| Compound | Space group | System | Method | Remark | Surface energy [J/m²] |
|---|---|---|---|---|---|
| LiFeP | P4/nmm | (100) surface, 5.5 Å film | PET-OMat-S (machine-learned potential) | - | 1.51 |
| trigonal Be2 Cd1 Hg1 S4 | P3m1 | (11-20)-oriented surface, t_film = 9.3 Å | PBE+D3(BJ) | doubtful: it includes the strain energy of another functional's geometry | 0.34 |
| tetragonal In1 N2 Sc1 | P4/mmm | (110)-oriented surface, t_film = 4.6 Å | DFT-LDA | doubtful: it includes the strain energy of another functional's geometry | 1.19 |
| cubic CsO4Cl | - | (001)-oriented surface, t_film = 4.0 Å | r2SCAN meta-GGA | - | 0.08 |
| hexagonal Cd1 Mg3 | P63/mmc | (0001)-oriented surface, t_film = 7.6 Å | DFT (PBE) | - | 0.53 |
| orthorhombic MoGe2 | - | (001)-oriented surface, t_film = 12.8 Å | PW91 | doubtful: it includes the strain energy of another functional's geometry | 2.20 |
| MnP-type CrP | - | (100)-oriented surface, t_film = 7.9 Å | DFT (PBE) | doubtful: it includes the strain energy of another functional's geometry | 2.53 |
| MnP-type PtGe | Pnma | (100) surface, 5.7 Å film | DFT (PBEsol) | - | 1.52 |